Mg2Ag2In in P4/mbm, Ga substituting for In, 1 in 6
functional: HSE06
remark: doubtful
density of states within about 0.4 eV of the Fermi energy: 0.230 states/eV per atom

PtTa2S4Se2, sheet
functional: r²SCAN
density of states within about 0.4 eV of the Fermi energy: 0.123 states/eV per atom

Ga₉AgY₂ in P4/mmm, no. 123, Hᵢ⁰, supercell of 24 atoms
functional: LDA
density of states within about 0.4 eV of the Fermi energy: 0.330 states/eV per atom

Sr2RuCoSi2 in P-4m2, neutral Si vacancy, 24-atom cell
functional: r²SCAN
density of states within about 0.4 eV of the Fermi energy: 0.648 states/eV per atom